## elementary step Si2H6* → SiH3SiH2* + H* on F-covered Mo(321) with 10.8 preadsorbed F atoms per nm², 1.11 nm² cell
harmonic transition-state theory on rev-vdW-DF2 results
remark: this method missed its lab check on clean surfaces' barriers; an adsorbed state may be short-lived; the saddle is mainly another motion than the bond's breaking
log10 of the backward rate constant in s⁻¹ (300 °C, per site at unit coverages): 11.8

## antiferrodistortive strontium titanate, interstitial hydrogen atom next to sodium incorporated on the strontium sublattice (H_i–Na_Sr), charge 0, atom: Na with 1 H at 2.21 Å, 10 O at 2.41 to 3.05 Å and 2 Ti at 3.05 to 3.07 Å, part of the defect
PBEsol ΔSCF on r2SCAN geometries results
remark: such values missed their lab check, which had only other elements
core-level Na 1s binding-energy shift (relative to Na on Sr's site at charge -1): -0.14 eV

## beta-silicon nitride, carbon incorporated on the silicon sublattice next to carbon incorporated on the silicon sublattice (C_Si–C_Si), net spin 1 μB at charge -1 and 0 μB at charge -2, in a metastable form at charge -2
r2SCAN results
remark: one charge is never the lowest (negative U); such values missed their lab check
relaxation energy (charge -1, from the geometry of charge -2): 0.99 eV
Huang Rhys factor (charge -1, from the geometry of charge -2): 16
effective phonon energy (charge -1, along the -1/-2 configuration coordinate): 54 meV
relaxation energy (charge -2, from the geometry of charge -1): 0.69 eV
Huang Rhys factor (charge -2, from the geometry of charge -1): 11
effective phonon energy (charge -2, along the -1/-2 configuration coordinate): 53 meV

## bare Ni(111), ordered monolayer of the thiol C6H6S (R-SH → RS* + ½ H2, R = phenyl), 4.81 molecules per nm², 2 per cell
r2SCAN+rVV10 on rev-vdW-DF2 geometries results
remark: this kind of calculation missed its lab check; such changes were mostly too negative
change in work function on coating: -1.80 eV